Calculated properties

r2SCAN ΔSCF on r2SCAN+rVV10 geometries predicts that an N atom (in C8H24N4Ta; bonded to 2 C and Ta; N-C 1.45 to 1.46 Å, N-Ta 2.04 Å) of the adsorbed product of the step Ta(NMe2)5 → Ta(NMe2)4* + NMe2* on bare Ge(100) in the p(2×2) buckled-dimer reconstruction (θ = 0.78 nm⁻²) (remark: its lab check passed, but had no case like this; the product may have lower forms) has an EB(N 1s) (adsorbate-free surface E_vac = 0, calibrated to one experimental line) of 403.28 eV.

rev-vdW-DF2//r2SCAN+rVV10 gives the reaction HBr(g) → Br(surface) + 1/2 H2(g) on initially bare Ag(111), after adsorbing 13.9 Br per nm² (0.86 nm² cell) (remark: r2SCAN+rVV10 missed its lab check; a rebuilt layer, which a real surface needn't reach) an average reaction energy from zero to this coverage of -0.65 eV.

ωB97X-D3(BJ) gives the transition state of the gas-phase ligand exchange Al(CH3)2Cl + BCl3 → Al(CH3)Cl2 + BCl2CH3 (singlet path) a length of the forming B–C bond of 2.43 Å and a Mayer bond order of the forming B-C bond of 0.25.

r2SCAN+rVV10 gives the band of the symmetric Hf-O stretch of O bonded to two Hf (mixed with the symmetric Hf-O stretch of OH bonded to two Hf; one mode per cell) at the reacting site after the step Hf-O-H* + HfCl4 → Hf-O-HfCl3* + HCl (earlier: HfCl4 binds at O-H and loses Cl as HCl, then H2O replaces the grafted group's Cl with OH, releasing HCl (three times)) on α-cristobalite SiO2(101) with a single-silanol density of 4.9 nm⁻² (1.6 nm² supercell) (remark: not checked against measurements; the product may have lower forms; less sure, as it couples to atoms that were held) an IR band intensity per simulation cell (electric field along the surface normal) of 13 km/mol.